Crystal, Space group, Theory, Average distance from the K site to its 4 nearest neighbors [Å]
KMgBO3, C2/c, r2SCAN meta-GGA, 2.735